Computed values

| Compound | Symmetry | Case | Method | Remark | Result | experimental value |
|---|---|---|---|---|---|---|
| CoNi(11-20) surface | No. 166 | 4.9-Å-thick slab | LDA | doubtful: it includes the strain energy of another functional's geometry | specific surface energy 3.30 J m-2 | - |
| rock-salt InP(001) surface | No. 225 | 8.2-Å-thick slab | r²SCAN | - | specific surface energy 0.50 J m-2 | InP (F-43m): surface energy 0.86 J/m² ((110) face, fracture surface energy) |
| Zn4S3Se | P3m1 | - | PBE | - | a 3.894 angstrom; c-axis length 12.76 angstrom | - |
| Al$_{2}$Bi$_{2}$Te$_{3}$ | No. 166 | bromine-on-tellurium substitution (Br$_{\mathrm{Te}}$) (3-fold site), substitution level 1/12 | LDA | - | density of states within about 0.4 eV of the Fermi energy 0.260 states/eV per atom | - |
| Sn2GeSeTe2 | P3m1 | neutral O interstitial, 24-atom cell, from the pure elements | PBEsol | - | defect formation enthalpy ΔH$_{f}$ -0.91 eV | - |
| CoCu$_{2}$ | No. 12 | - | PBEsol | - | a 8.359 angstrom; unit cell dimension b 2.478 angstrom; c-axis length 7.089 angstrom; crystal density 9.340 g/cm3; mean nearest-neighbour distance 2.448 angstrom; β (conventional cell) 115.7 degrees | - |
| PbSnSSe | R3m | (11-20) surface, 4.2 Å film | HSEsol | - | theoretical energy gap 1.89 eV | - |
| NiCu | No. 221 | - | PBE | - | net magnetization 0.05 μ_B/atom | - |
| bcc Fe(111) surface | No. 229 | 6.5-Å-thick slab | PBE | - | specific surface energy 2.76 J m-2 | Fe (Im-3m): mean surface energy 1.95 J/m² (in ultra high vacuum or helium) |
| Hf$_{2}$TiVO$_{8}$ | No. 35 | neutral oxygen vacancy (Vac$_{\mathrm{O}}$) (site 2 of 4), 24 atoms per supercell | PBEsol | doubtful | density of states within about 0.4 eV of the Fermi energy 0.300 states/eV per atom; spin polarisation near the Fermi level 93.82 %; maximum local spin moment 1.597 μB | - |
| TlAlPAs(11-20) surface | No. 156 | 6.2-Å-thick slab | HSE06+D3(BJ) | - | ionization energy 5.58 eV | - |
| tetragonal MoO$_{2}$(100) surface | - | 11.5-Å-thick slab | PBEsol | - | mean nearest-neighbour distance 1.939 angstrom; film thickness (nucleus to nucleus) 11.21 angstrom; closest atom–atom distance 1.866 angstrom | - |
| alpha-Cr$_{2}$O$_{3}$ | - | manganese-on-chromium substitution (Mn$_{\mathrm{Cr}}$), substitution level 1/16 | PBEsol | doubtful: the run may have ended in a false, metastable or unconverged electronic or spin state | substitution energy E$_{sub}$ 1.25 eV | - |
| ordered Sc$_{0.5}$In$_{0.5}$N | No. 59 | - | PBE | - | cell volume per atom 12.3 Å^3/atom | - |
| TiSn$_{2}$S$_{3}$Se$_{3}$ | No. 156 | - | r2SCAN+D3(BJ) | - | enthalpy of formation -0.78 eV/atom | - |
| CaFCl | P63/mmc | neutral Ca vacancy, 24-atom cell, from the pure elements | PBE | - | defect formation enthalpy ΔH$_{f}$ 10.72 eV | - |